Simulation summary

DFT-r2SCAN predicts that MoTa3Si2C2 (P3m1) has a resistivity from phonons at 300 K (in the basal plane) of 31.41 μΩ cm, a resistivity from phonons at 300 K (along c) of 33.90 μΩ cm, an electron-phonon coupling constant λ of 0.451 and an electrons' mean free path at 300 K of 6.240 nm.
DFT-r2SCAN predicts that Ba3SiO (Imma) has an elastic Debye temperature of 193.7 K.